Relaxed structures from a DFT study of these cases:
- a Si dangling bond (backed by two O and one Si) with P in place of the Si near the interface of SiO2 on Si(111)
- a Si dangling bond (backed by two O and one Si) near the interface of SiO2 on Si(111)

They can include metastable forms and reference structures, such as a clean host or a free molecule. Learned potentials proposed many of the starting structures, and made any amorphous part.

A periodic cell (H5O85PSi181), relaxed in HSE06:
272
Lattice="11.5491 0 0 0 13.3358 0 -0.2515 0.7446 30.4363" pbc="T T T"
Si 9.54 3.62 0.551
Si 7.613 0.21 0.656
Si 11.444 0.282 0.7
Si 1.957 3.454 0.749
Si 0.024 6.899 0.722
Si 3.747 6.934 0.722
Si 1.849 10.28 0.734
Si 5.599 10.33 0.691
Si 9.584 10.26 0.677
Si 3.78 0.393 0.794
Si 5.673 3.599 0.835
Si 7.615 6.854 0.853
Si 7.648 2.467 1.406
Si 11.456 2.509 1.44
Si 7.586 9.169 1.356
Si 1.892 5.722 1.481
Si 9.608 5.803 1.481
Si 11.489 9.135 1.489
Si 3.747 9.15 1.523
Si 1.85 12.522 1.45
Si 5.674 12.522 1.503
Si 9.542 12.474 1.479
Si 5.653 5.821 1.578
Si 3.819 2.502 1.764
Si 7.647 2.474 3.792
Si 11.47 2.495 3.818
Si 1.871 5.777 3.846
Si 9.586 5.801 3.837
Si 11.475 9.141 3.84
Si 7.615 9.16 3.756
Si 1.848 12.499 3.821
Si 9.547 12.481 3.834
Si 5.681 5.824 3.91
Si 3.773 9.15 3.867
Si 5.691 12.498 3.858
Si 3.79 2.488 4.052
Si 9.555 1.37 4.615
Si 7.638 4.701 4.599
Si 11.488 4.696 4.648
Si 1.848 8.015 4.614
Si 9.533 8.04 4.594
Si 5.711 8.059 4.635
Si 3.762 11.382 4.636
Si 7.62 11.364 4.606
Si 11.475 11.372 4.612
Si 1.821 1.365 4.665
Si 5.743 1.366 4.675
Si 3.775 4.723 4.728
Si 1.832 1.36 7.02
Si 5.729 1.362 7.018
Si 9.554 1.371 6.976
Si 7.64 4.709 6.959
Si 11.487 4.704 6.996
Si 1.855 8.027 6.967
Si 9.545 8.04 6.967
Si 5.714 8.054 6.99
Si 3.771 11.377 6.997
Si 7.63 11.362 6.969
Si 11.473 11.372 6.97
Si 3.78 4.715 7.053
Si 7.643 0.241 7.775
Si 11.455 0.246 7.792
Si 3.779 0.263 7.788
Si 1.848 3.589 7.792
Si 5.726 3.596 7.765
Si 9.552 3.596 7.755
Si 3.783 6.945 7.78
Si 7.627 6.928 7.774
Si 11.476 6.933 7.76
Si 1.838 10.249 7.753
Si 5.704 10.271 7.78
Si 9.553 10.259 7.769
Si 1.854 3.593 10.137
Si 5.737 3.597 10.108
Si 9.556 3.603 10.104
Si -0.057 6.934 10.119
Si 3.787 6.933 10.125
Si 7.63 6.933 10.141
Si 1.833 10.242 10.108
Si 5.709 10.268 10.139
Si 9.558 10.264 10.136
Si 7.635 13.577 10.124
Si 11.452 13.582 10.15
Si 3.78 0.263 10.153
Si -0.088 2.484 10.892
Si 3.805 2.513 10.888
Si 7.651 2.465 10.888
Si 1.868 5.816 10.914
Si 5.697 5.807 10.914
Si 9.569 5.829 10.892
Si 3.768 9.155 10.887
Si 7.638 9.161 10.93
Si 1.839 12.459 10.885
Si 5.71 12.484 10.938
Si -0.085 9.139 10.95
Si 9.527 12.474 10.966
Si -0.079 2.488 13.233
Si 3.823 2.541 13.232
Si 7.669 2.461 13.235
Si 9.59 5.835 13.24
Si 3.763 9.152 13.228
Si 1.829 12.443 13.228
Si 1.886 5.814 13.275
Si 5.695 5.797 13.273
Si -0.097 9.13 13.328
Si 7.647 9.164 13.295
Si 5.709 12.486 13.302
Si 9.5 12.483 13.339
Si 1.89 1.371 13.834
Si 7.671 4.696 13.934
Si 5.721 1.403 14.021
Si -0.046 4.707 14.028
Si 5.697 8.045 13.957
Si 3.766 11.36 14.022
Si 9.576 1.384 14.117
Si 1.865 8.029 14.062
Si 11.427 11.371 14.068
Si 3.778 4.724 14.183
Si 9.522 8.01 14.156
Si 7.585 11.352 14.201
Si 1.934 1.347 16.114
Si 7.705 4.665 16.245
Si 5.692 8.043 16.274
Si 5.72 1.417 16.363
Si -0.002 4.715 16.377
Si 1.886 8.033 16.419
Si 3.729 11.35 16.365
Si 11.363 11.365 16.423
Si 9.609 1.404 16.508
Si 3.787 4.728 16.626
Si 9.485 7.95 16.562
Si 7.53 11.33 16.626
Si 3.801 13.589 17.024
Si 1.831 3.448 17.148
Si 1.756 10.278 17.084
Si 0.078 13.623 17.059
Si 5.82 3.645 17.163
Si 9.63 3.678 17.223
Si 7.454 6.795 17.159
Si -0.027 6.923 17.212
Si 7.607 13.646 17.174
Si 3.857 7.039 17.309
Si 5.525 10.153 17.29
Si 9.479 10.175 17.329
H 3.746 13.625 18.503
O 0.571 0.455 18.633
O 1.552 2.991 18.723
O 6.919 6.474 18.708
O 1.635 10.315 18.716
O 7.415 0.552 18.794
O 6.18 3.88 18.765
O 9.76 3.917 18.86
O 4.134 7.413 18.915
O 5.158 9.849 18.893
O 9.536 9.989 18.976
Si 1.22 1.63 19.54
P 0.275 6.729 19.518
Si 6.596 5.179 19.652
O 10.266 6.34 19.901
Si 4.479 8.712 19.86
O 0.464 8.289 19.985
Si 1.535 9.537 20.114
O 7.943 11.697 20.08
Si 9.571 4.861 20.17
Si 8.016 13.302 20.157
O 2.557 1.101 20.271
O 9.531 13.81 20.331
O 7.985 4.945 20.448
Si 8.858 10.403 20.384
O 3.041 9.103 20.505
O 0.14 1.908 20.698
O 5.351 5.363 20.679
O 7.925 9.256 21.025
O 5.468 8.516 21.147
O 1.017 10.6 21.195
Si 10.635 0.916 21.416
O 7.199 13.819 21.412
O 10.242 4.252 21.485
O 9.972 10.752 21.477
O 4.772 1.403 21.565
Si 3.175 1.47 21.709
H 1.38 6.43 21.684
O -0.176 12.909 21.923
Si 6.67 9.171 22.045
Si -0.172 11.295 22.025
O 2.722 2.964 22.147
Si 5.217 5.501 22.287
Si 6.036 0.887 22.411
O 10.017 1.848 22.595
O 1.348 6.738 22.598
O 6.283 10.636 22.608
O 6.66 6.09 22.684
Si 10.463 3.402 22.836
O 3.962 6.424 22.754
O 2.647 13.777 22.849
O 5.148 4.094 23.076
O 0.442 3.443 23.265
O 5.579 12.987 23.311
O 6.62 2.003 23.401
O 7.075 8.412 23.436
Si 2.006 3.388 23.545
Si 2.553 6.317 23.585
O -0.004 10.873 23.555
Si 6.027 11.57 23.896
Si 7.024 6.904 24.014
O 9.687 4.072 24.065
O 2.494 4.795 24.1
Si 6.015 3.276 24.16
Si 2.265 0.702 24.409
O 2.357 2.287 24.669
O 8.417 6.354 24.65
O 0.741 13.613 24.667
O 7.242 4.067 24.814
O 4.805 11.051 24.805
O 2.329 7.171 24.946
O 7.32 11.746 24.867
H 9.849 13.119 24.888
Si 0.699 10.592 24.967
O 2.283 10.877 24.95
Si 8.659 4.786 25.052
O 5.796 6.627 25.056
O 0.543 9.044 25.318
O 5.042 2.855 25.375
O 3.293 13.239 25.36
Si 3.529 11.656 25.588
Si 11.105 13.079 25.633
O 0.002 11.569 26.049
Si 1.438 7.932 26.056
Si 7.525 11.973 26.46
O 9.128 4.648 26.594
Si 5.727 6.273 26.639
O 7.506 13.539 26.85
Si 5.097 3.259 26.938
O 0.325 7.125 26.944
O 8.925 11.298 26.911
O 5.801 4.714 27.038
O 10.965 13.985 26.951
O 7.023 7.04 27.173
O 2.453 8.562 27.157
O 3.746 11.443 27.179
O 4.35 6.79 27.268
O 6.348 11.252 27.266
O 3.642 3.32 27.608
O 5.925 2.138 27.738
O 8.491 2.416 27.782
O 10.943 3.156 27.822
O 10.621 9.372 27.801
O 1.574 1.779 27.935
Si 9.429 3.712 27.882
Si 7.311 1.358 27.96
Si 3.737 8.075 28.005
O 4.865 9.222 28.012
Si 5.001 10.825 28
Si -0.022 1.664 28.053
O 9.459 7.052 28.087
Si 10.9 7.783 28.064
Si 9.305 10.272 28.097
Si 7.967 7.631 28.301
O 8.064 9.24 28.264
Si 2.696 2.638 28.709
O 9.214 4.424 29.328
O 7.335 0.755 29.455
O 11.102 1.077 29.495
O 0 7.606 29.527
O 3.363 7.693 29.519
O 9.47 11.1 29.47
O 5.062 11.333 29.522
O 3.513 1.579 29.634
O 1.995 3.815 29.595
O 7.287 7.223 29.69
H 1.614 10.99 29.679
H 5.263 4.356 29.791

A periodic cell (H5O85PSi181, charge -1, net moment 1 μB), relaxed in HSE06:
272
Lattice="11.5491 0 0 0 13.3358 0 -0.2515 0.7446 30.4363" pbc="T T T"
Si 9.541 3.626 0.56
Si 7.607 0.205 0.672
Si 11.438 0.277 0.709
Si 0.025 6.899 0.719
Si 3.755 6.936 0.725
Si 1.844 10.276 0.741
Si 5.594 10.334 0.689
Si 9.575 10.258 0.688
Si 3.775 0.388 0.801
Si 1.956 3.449 0.751
Si 5.673 3.596 0.838
Si 7.618 6.857 0.857
Si 7.647 2.464 1.411
Si 11.454 2.505 1.447
Si 7.577 9.168 1.366
Si 1.894 5.72 1.476
Si 9.61 5.804 1.49
Si 3.745 9.149 1.529
Si 11.483 9.131 1.496
Si 1.845 12.517 1.46
Si 5.667 12.518 1.518
Si 9.537 12.469 1.493
Si 5.656 5.818 1.581
Si 3.817 2.499 1.767
Si 7.642 2.461 3.796
Si 11.465 2.484 3.823
Si 1.866 5.766 3.843
Si 9.582 5.79 3.843
Si 7.605 9.147 3.765
Si 11.469 9.128 3.846
Si 1.841 12.487 3.829
Si 9.541 12.467 3.846
Si 5.677 5.811 3.913
Si 3.766 9.139 3.874
Si 5.683 12.483 3.871
Si 3.786 2.477 4.054
Si 9.55 1.357 4.623
Si 7.634 4.686 4.604
Si 1.841 8.001 4.621
Si 5.701 8.044 4.645
Si 9.525 8.026 4.6
Si 7.611 11.349 4.62
Si 3.752 11.368 4.649
Si 11.47 11.357 4.622
Si 1.817 1.355 4.669
Si 5.737 1.353 4.681
Si 3.769 4.712 4.731
Si 11.485 4.684 4.653
Si 1.827 1.347 7.022
Si 5.721 1.341 7.021
Si 9.548 1.349 6.982
Si 7.632 4.685 6.962
Si 11.479 4.685 7.002
Si 1.843 8.005 6.977
Si 5.699 8.029 7.002
Si 9.534 8.016 6.97
Si 7.62 11.337 6.983
Si 3.759 11.355 7.009
Si 11.467 11.35 6.98
Si 3.77 4.698 7.057
Si 3.769 0.245 7.793
Si 7.636 0.219 7.779
Si 11.455 0.228 7.794
Si 1.84 3.574 7.804
Si 5.714 3.574 7.766
Si 9.545 3.574 7.761
Si 3.767 6.922 7.799
Si 7.616 6.901 7.778
Si 11.463 6.911 7.773
Si 1.828 10.224 7.77
Si 5.689 10.245 7.792
Si 9.547 10.231 7.774
Si 5.72 3.566 10.107
Si 9.545 3.573 10.11
Si -0.078 6.906 10.135
Si 3.762 6.902 10.147
Si 7.614 6.895 10.142
Si 1.821 10.208 10.126
Si 9.553 10.223 10.138
Si 7.628 13.547 10.126
Si 11.458 13.559 10.148
Si 1.843 3.576 10.151
Si 5.689 10.231 10.15
Si 3.768 13.576 10.156
Si 7.635 2.436 10.886
Si 3.79 2.489 10.903
Si 11.455 2.461 10.901
Si 5.68 5.771 10.917
Si 9.549 5.792 10.909
Si 3.748 9.119 10.921
Si 7.625 9.122 10.921
Si 1.836 12.427 10.899
Si 9.535 12.44 10.937
Si 5.696 12.454 10.928
Si 1.837 5.795 10.951
Si 11.454 9.104 10.979
Si 7.647 2.424 13.229
Si -0.087 2.463 13.244
Si 3.802 2.519 13.25
Si 1.835 12.403 13.245
Si 5.668 5.75 13.272
Si 1.832 5.795 13.321
Si 9.558 5.788 13.26
Si 3.735 9.101 13.269
Si 7.632 9.11 13.277
Si 5.695 12.449 13.284
Si 9.525 12.437 13.291
Si -0.109 9.086 13.365
Si 1.877 1.335 13.847
Si 5.701 1.361 14.014
Si 7.636 4.648 13.961
Si 5.686 7.989 13.956
Si 3.772 11.314 14.048
Si 9.563 1.329 14.062
Si -0.093 4.668 14.097
Si -0.115 11.331 14.087
Si 7.604 11.322 14.106
Si 3.735 4.716 14.193
Si 1.838 7.997 14.165
Si 9.494 7.963 14.169
Si 1.935 1.326 16.128
Si 7.652 4.583 16.279
Si 5.705 7.979 16.267
Si 9.604 1.319 16.426
Si 5.7 1.365 16.352
Si 3.772 11.285 16.395
Si 11.401 11.323 16.446
Si -0.089 4.692 16.468
Si 7.605 11.313 16.483
Si 3.726 4.773 16.631
Si 9.457 7.881 16.569
Si 1.83 8.015 16.554
Si 3.795 13.535 17.026
Si 1.795 3.449 17.148
Si 5.699 3.599 17.12
Si 0.074 13.592 17.053
Si 7.613 13.587 17.117
Si 9.552 3.524 17.225
Si 7.43 6.703 17.216
Si 5.688 10.131 17.179
Si 1.789 10.274 17.185
Si 9.49 10.124 17.278
Si -0.088 6.895 17.353
Si 3.852 7.117 17.398
H 3.748 13.596 18.504
O 0.524 0.477 18.629
O 1.555 2.991 18.725
O 5.872 3.805 18.748
O 6.85 6.323 18.741
O 7.46 13.721 18.744
O 5.667 9.838 18.805
O 1.695 10.458 18.789
O 9.518 3.441 18.881
O 9.451 9.948 18.913
O 4.201 7.631 18.952
Si 1.196 1.638 19.539
O 9.751 5.945 19.47
P 11.248 6.702 19.637
Si 6.395 5.042 19.658
Si 4.791 8.903 19.826
Si 9.28 4.519 20.083
Si 8.07 13.28 20.155
O 2.528 1.08 20.258
Si 1.971 9.801 20.265
O 8.072 11.682 20.27
O 9.57 13.827 20.301
O 7.711 4.544 20.446
O 1.341 8.382 20.445
O 3.601 9.786 20.425
Si 9.04 10.397 20.406
O 0.131 1.945 20.702
O 5.209 5.353 20.714
O 5.746 8.524 21.1
O 8.207 9.288 21.225
O 10.369 10.72 21.222
O 7.21 0.585 21.325
O 1.452 10.974 21.286
Si 10.636 0.939 21.416
O 10.058 4.204 21.446
O 4.76 1.427 21.511
Si 3.165 1.501 21.673
H 1.409 7.598 21.693
Si 0.072 11.379 21.976
O -0.16 12.982 21.986
O 2.717 3.008 22.062
Si 6.85 9.189 22.098
Si 6.044 0.938 22.338
Si 5.161 5.563 22.32
O 9.96 1.835 22.589
O 1.363 7.061 22.571
O 6.645 6.106 22.667
O 6.374 10.632 22.651
Si 10.396 3.393 22.797
O 3.976 6.555 22.793
O 2.659 13.848 22.857
O 0.395 3.439 23.132
O 5.08 4.176 23.158
O 5.645 13.017 23.236
O 6.584 2.069 23.338
Si 1.958 3.481 23.421
Si 2.493 6.491 23.507
O 7.159 8.407 23.497
O 0.067 10.885 23.505
O 2.343 4.933 23.91
Si 6.071 11.62 23.879
Si 7.044 6.887 24.011
O 9.69 4.04 24.082
Si 5.985 3.303 24.159
Si 2.275 0.824 24.404
O 2.344 2.424 24.594
O 8.429 6.321 24.648
O 0.761 13.723 24.7
O 7.233 4.053 24.832
O 4.83 11.165 24.798
Si 0.736 10.639 24.936
O 7.347 11.807 24.875
H 9.863 13.189 24.854
O 2.367 7.187 24.994
O 2.312 10.966 24.961
Si 8.658 4.76 25.057
O 5.817 6.623 25.057
O 0.584 9.102 25.332
O 5.052 2.825 25.39
O 3.305 13.355 25.361
Si 3.551 11.767 25.576
Si 11.113 13.133 25.609
O -0.001 11.616 25.996
Si 1.458 7.967 26.058
Si 7.54 12.009 26.466
O 9.125 4.632 26.605
Si 5.726 6.282 26.635
Si 5.092 3.257 26.942
O 0.328 7.163 26.936
O 8.937 11.33 26.923
O 7.515 13.571 26.866
O 5.771 4.722 27.041
O 10.939 13.993 26.959
O 7.032 7.026 27.184
O 2.445 8.595 27.193
O 3.776 11.536 27.17
O 4.365 6.828 27.271
O 6.37 11.282 27.278
O 3.633 3.304 27.609
O 5.928 2.16 27.771
O 8.497 2.425 27.847
O 10.626 9.398 27.816
O 1.565 1.764 27.944
O 10.947 3.161 27.852
Si 9.434 3.721 27.903
Si 7.308 1.372 27.988
Si 3.745 8.109 28.005
O 4.857 9.272 27.998
Si 5.005 10.873 27.99
Si -0.034 1.659 28.062
O 9.47 7.071 28.086
Si 10.908 7.808 28.059
Si 9.302 10.289 28.098
O 8.063 9.25 28.246
Si 7.974 7.641 28.296
Si 2.69 2.624 28.711
O 9.224 4.453 29.341
O 7.318 0.743 29.474
O 11.095 1.065 29.506
O 0.003 7.618 29.527
O 3.396 7.714 29.525
O 9.451 11.103 29.483
O 5.06 11.357 29.525
O 3.506 1.567 29.641
O 1.993 3.803 29.6
O 7.301 7.242 29.693
H 1.608 10.985 29.686
H 5.262 4.351 29.795

A periodic cell (H5O85PSi181, charge -2), relaxed in HSE06:
272
Lattice="11.5491 0 0 0 13.3358 0 -0.2515 0.7446 30.4363" pbc="T T T"
Si 9.534 3.625 0.563
Si 7.597 0.206 0.677
Si 11.427 0.276 0.713
Si 0.018 6.9 0.724
Si 3.747 6.938 0.731
Si 1.833 10.277 0.743
Si 5.585 10.335 0.696
Si 9.565 10.257 0.694
Si 3.765 0.388 0.806
Si 1.946 3.449 0.754
Si 5.662 3.596 0.841
Si 7.611 6.858 0.862
Si 7.639 2.465 1.413
Si 7.567 9.169 1.374
Si 11.445 2.504 1.45
Si 1.886 5.72 1.48
Si 9.602 5.804 1.493
Si 11.474 9.13 1.501
Si 3.734 9.151 1.533
Si 1.834 12.518 1.462
Si 5.658 12.519 1.524
Si 9.526 12.468 1.498
Si 5.649 5.818 1.586
Si 3.807 2.499 1.772
Si 7.634 2.46 3.8
Si 11.456 2.483 3.828
Si 1.858 5.765 3.848
Si 9.573 5.788 3.847
Si 7.596 9.146 3.772
Si 11.459 9.125 3.85
Si 1.831 12.487 3.831
Si 5.669 5.811 3.918
Si 3.756 9.14 3.877
Si 5.673 12.483 3.876
Si 9.53 12.465 3.851
Si 3.777 2.477 4.058
Si 9.543 1.355 4.625
Si 7.627 4.684 4.606
Si 1.833 8 4.623
Si 5.691 8.043 4.647
Si 9.517 8.024 4.603
Si 7.602 11.347 4.623
Si 3.742 11.368 4.65
Si 11.461 11.355 4.622
Si 1.809 1.352 4.67
Si 5.729 1.351 4.682
Si 3.762 4.71 4.734
Si 11.478 4.683 4.656
Si 1.82 1.343 7.022
Si 5.714 1.337 7.023
Si 9.543 1.347 6.984
Si 7.625 4.681 6.965
Si 11.472 4.681 7.005
Si 1.835 8.001 6.979
Si 5.692 8.027 7.002
Si 9.527 8.012 6.972
Si 7.612 11.332 6.984
Si 11.461 11.346 6.98
Si 3.749 11.352 7.007
Si 3.764 4.695 7.06
Si 3.762 0.241 7.791
Si 7.63 0.215 7.778
Si 11.45 0.22 7.789
Si 1.836 3.57 7.804
Si 5.71 3.569 7.766
Si 9.539 3.569 7.761
Si 3.761 6.918 7.799
Si 7.609 6.897 7.775
Si 11.457 6.907 7.774
Si 1.822 10.219 7.771
Si 5.679 10.243 7.787
Si 9.542 10.228 7.772
Si 5.718 3.559 10.106
Si 9.544 3.566 10.11
Si -0.08 6.9 10.136
Si 3.759 6.894 10.148
Si 7.612 6.887 10.136
Si 1.818 10.201 10.127
Si 5.682 10.225 10.143
Si 9.55 10.215 10.133
Si 7.626 13.54 10.125
Si 11.454 13.547 10.141
Si 1.841 3.571 10.152
Si 3.765 13.572 10.155
Si 7.634 2.428 10.883
Si 11.455 2.448 10.896
Si 3.789 2.483 10.901
Si 5.679 5.765 10.914
Si 9.548 5.787 10.907
Si 3.746 9.111 10.921
Si 7.618 9.115 10.907
Si 1.835 12.42 10.898
Si 5.692 12.447 10.922
Si 9.535 12.431 10.929
Si 1.834 5.787 10.953
Si 11.45 9.098 10.979
Si 7.651 2.417 13.227
Si -0.081 2.458 13.234
Si 3.803 2.512 13.249
Si 1.836 12.393 13.245
Si 5.67 5.741 13.269
Si 1.829 5.787 13.323
Si 9.558 5.782 13.254
Si 3.734 9.09 13.269
Si 7.632 9.1 13.258
Si 5.693 12.442 13.278
Si 9.531 12.431 13.283
Si 11.436 9.074 13.365
Si 1.879 1.325 13.845
Si 5.688 7.98 13.95
Si 5.705 1.354 14.01
Si 7.638 4.641 13.959
Si 3.773 11.303 14.049
Si 9.571 1.322 14.058
Si -0.098 4.655 14.087
Si -0.113 11.32 14.087
Si 7.607 11.312 14.079
Si 3.736 4.711 14.194
Si 1.836 7.99 14.168
Si 9.486 7.955 14.163
Si 1.944 1.328 16.127
Si 5.709 1.36 16.35
Si 7.66 4.577 16.276
Si 5.715 7.968 16.262
Si 9.612 1.315 16.422
Si 3.778 11.273 16.4
Si 7.619 11.304 16.447
Si 11.411 11.316 16.449
Si -0.083 4.685 16.458
Si 3.731 4.775 16.632
Si 9.475 7.873 16.561
Si 1.83 8.003 16.556
Si 3.802 13.528 17.02
Si 1.8 3.451 17.148
Si 5.704 3.597 17.115
Si 0.083 13.588 17.05
Si 7.624 13.571 17.102
Si 9.563 3.519 17.22
Si 7.444 6.699 17.214
Si 5.711 10.125 17.158
Si 1.793 10.258 17.195
Si 9.493 10.119 17.266
Si -0.077 6.88 17.366
Si 3.857 7.124 17.401
H 3.755 13.593 18.498
O 0.528 0.472 18.632
O 1.57 2.981 18.724
O 5.872 3.798 18.747
O 6.85 6.317 18.736
O 7.47 13.667 18.733
O 5.727 9.838 18.788
O 1.695 10.432 18.8
O 9.526 3.43 18.878
O 9.408 9.988 18.902
O 4.21 7.664 18.95
O 9.721 5.947 19.442
Si 1.205 1.633 19.536
P 11.201 6.772 19.588
Si 6.402 5.036 19.653
Si 4.824 8.932 19.811
Si 9.285 4.525 20.065
Si 8.08 13.286 20.159
O 9.574 0.517 20.29
O 2.535 1.074 20.262
Si 2.028 9.845 20.294
O 7.715 4.531 20.441
O 3.665 9.867 20.395
Si 9.062 10.402 20.414
O 8.098 11.698 20.356
O 1.434 8.432 20.563
O 0.148 1.944 20.707
O 5.217 5.352 20.713
O 5.768 8.536 21.092
O 8.237 9.296 21.25
O 10.425 10.703 21.183
O 7.21 0.628 21.303
O 1.504 11.052 21.279
Si 10.637 0.951 21.413
O 10.065 4.217 21.434
O 4.759 1.441 21.523
Si 3.163 1.504 21.676
H 1.431 7.65 21.706
Si 0.1 11.391 21.959
O 11.365 12.986 21.997
O 2.71 3.009 22.068
Si 6.867 9.193 22.098
Si 6.052 0.952 22.333
Si 5.163 5.564 22.317
O 9.963 1.851 22.584
O 1.367 7.059 22.584
O 6.648 6.104 22.672
O 6.38 10.631 22.658
Si 10.396 3.411 22.785
O 3.983 6.553 22.801
O 2.66 13.849 22.862
O 0.392 3.458 23.139
O 5.084 4.175 23.155
O 5.663 13.021 23.222
O 6.591 2.071 23.348
Si 1.955 3.488 23.425
Si 2.494 6.492 23.512
O 7.159 8.408 23.501
O 0.092 10.875 23.483
O 2.356 4.931 23.923
Si 6.078 11.627 23.876
Si 7.041 6.89 24.014
O 9.681 4.052 24.071
Si 5.986 3.306 24.162
Si 2.272 0.828 24.406
O 2.334 2.426 24.598
O 8.425 6.326 24.657
O 0.759 13.721 24.702
O 7.229 4.057 24.842
O 4.834 11.181 24.796
Si 0.742 10.635 24.922
O 7.35 11.813 24.878
H 9.858 13.195 24.852
O 2.38 7.182 25.009
O 2.316 10.97 24.965
Si 8.656 4.764 25.057
O 5.814 6.627 25.061
O 0.592 9.1 25.326
O 5.046 2.827 25.389
O 3.302 13.362 25.367
Si 3.553 11.775 25.577
Si 11.108 13.129 25.605
O -0.011 11.607 25.976
Si 1.462 7.967 26.059
Si 7.539 12.013 26.47
O 9.129 4.632 26.603
Si 5.721 6.282 26.638
Si 5.081 3.256 26.942
O 0.328 7.167 26.938
O 8.937 11.336 26.927
O 7.509 13.575 26.869
O 5.758 4.722 27.043
O 10.938 13.979 26.963
O 7.031 7.016 27.189
O 2.442 8.6 27.198
O 3.778 11.541 27.171
O 4.364 6.832 27.277
O 6.369 11.283 27.279
O 3.621 3.299 27.607
O 5.917 2.16 27.771
O 8.485 2.43 27.845
O 10.94 3.151 27.846
O 10.623 9.402 27.817
O 1.558 1.758 27.95
Si 9.431 3.72 27.903
Si 7.299 1.375 27.992
Si 3.742 8.113 28.011
O 4.855 9.275 27.999
Si 5.004 10.876 27.995
Si -0.041 1.651 28.065
O 9.469 7.073 28.086
Si 10.907 7.811 28.061
Si 9.297 10.289 28.1
O 8.059 9.249 28.233
Si 7.972 7.64 28.297
Si 2.681 2.622 28.716
O 9.224 4.452 29.34
O 7.309 0.747 29.476
O 11.082 1.062 29.507
O -0.001 7.621 29.529
O 3.393 7.717 29.529
O 9.44 11.099 29.487
O 5.058 11.36 29.528
O 3.501 1.567 29.643
O 1.984 3.803 29.6
O 7.299 7.249 29.694
H 1.595 10.986 29.689
H 5.25 4.352 29.798
